DFT results

Si(100)-(2×1)-H with singly H-terminated dimer atoms, reaction Si-H* + SiHCl3 → Si-SiHCl2* + HCl (ligand exchange on a hydrogen-ended surface), 1.18 nm² cell by r2SCAN+rVV10 (remark: not checked against measurements) → precursor-state adsorption energy before reaction (negative = bound) -0.28 eV, reaction energy ΔE, separated reactants → separated products 0.60 eV, energy of reaction from isolated reactants to adsorbed products, before any product desorbs 0.45 eV, desorption energy of the gaseous product 0.15 eV
amorphous In-Ga-Zn oxide (In:Ga:Zn = 5:1:6), Zn atom (bonded to 4 O; 2.80 Å from the defect) at an O vacancy (charge +2; the missing O was bonded to 1 In, 1 Ga and 2 Zn; nearest metals In at 2.2 Å, Zn at 2.6 Å, Zn at 2.8 Å, Ga at 2.9 Å and Zn at 3.0 Å) by r2SCAN meta-GGA (remark: not checked against measurements; a learned potential made the glass; the structure isn't a minimum in HSE06; without the cell's charged background, about 0.2 eV higher per unit of positive charge; with the core hole its sign may differ) → initial-state chemical shift of the Zn 1s binding energy from its mean in the defect-free film 0.55 eV, initial-state contribution to the Zn 1s binding energy shift, referenced to the same atom with no defect present 0.22 eV
free-standing HfO2 slab (parent phase: antipolar orthorhombic Pbca, orientation: (010), cation layers: 6), indexed on a 10.0 × 5.2 × 5.0 Å cell, with 5 H2O taken up on each face per 50 Å² cell by one-shot HSE06 on r2SCAN+rVV10 orbitals and geometries (remark: not checked against measurements; some molecules are loosely bound and turn easily; sensitive to the arrangement of H; the k-mesh can miss a band edge) → electron affinity measured from the bulk E_C to the mean of the two surface vacuum levels 0.53 eV
aqueous conversion of [Mn(C6H4O2)(H2O)4] (octahedral, sextet, ligand bound by 2 phenolic O) to [Mn(C6H4O2)(H2O)3] (trigonal bipyramidal, sextet, ligand bound by 2 phenolic O), balanced by liquid water; ligand, in any protonation state: catecholate by PBE0-D3(BJ)/SMD//B3LYP-D4 with no outer waters (remark: not checked against measurements) → standard Gibbs free energy change at 25 °C 0.8 kJ mol⁻¹
I-transfer step from adsorbed CH3CH2I to the Rh(111) surface, CH3CH2I* → C2H5* + I* by r2SCAN+rVV10//rev-vdW-DF2 (remark: not checked against measurements; the slab's lower magnetic state isn't used) → reaction energy with each species adsorbed separately -1.40 eV
wurtzite gallium nitride, N–H complex (N_i–H_i), charge 0, C1 symmetry, local vibrational mode: the 3rd highest of 8, a bend or wag of H across its bond to N by PBEsol at r2SCAN's lattice → harmonic vibrational wavenumber 1091 cm^-1
gas-phase reaction YCl3(NH3) → YCl3 + NH3 by PBE0-D3(BJ) (remark: not checked against measurements) → bond-breaking enthalpy at 298 K 142.1 kJ mol⁻¹, reaction entropy at 298 K and 1 bar 130 J/(mol K)
β-Si3N4(0001) with 6.0 × 10¹⁴ cm⁻² OH and 6.0 × 10¹⁴ cm⁻² NH, reaction O-[C4H12NSi]* + Ru(EtCp)2 → O-Ru(EtCp)* + [C4H12NSi]EtCp (Ru(EtCp)2 = bis(ethylcyclopentadienyl)ruthenium) at a full inhibitor layer of bis(dimethylamino)dimethylsilane (bound by SiMe2(NMe2)2 + H* → SiC4H12N* + C2H7N; 2.0 per nm²), less one molecule per cell,, 1.50 nm² cell, gas at 10 Pa by transition-state theory on rev-vdW-DF2//r2SCAN+rVV10 (remark: not checked against measurements; from a constrained structure, not a true saddle; the final products' energy is unknown; the slab has a lower form; with estimated vibrations) → log10(r_net / s⁻¹) per site at 150 °C, competing reactions neglected -62.1, log10(r_net / s⁻¹) per site at 250 °C, competing reactions neglected -50.4, log10(r_net / s⁻¹) per site at 350 °C, competing reactions neglected -42.5